First-principles data

crystal	symmetry	method	remark	E_f [eV/atom]
ordered HgGa0.5Al0.5O2	P-3m1, No. 164	DFT (PBE)	-	-1.46
GaAlNSb	P3m1, No. 156	DFT (PBEsol)	-	-0.15
TaWO4	Cmmm, No. 65	DFT (PBEsol)	doubtful: it includes the strain energy of another functional's geometry	-2.25
Ca2GaPb	Amm2, No. 38	DFT (r2SCAN)	doubtful: it includes the strain energy of another functional's geometry	-0.58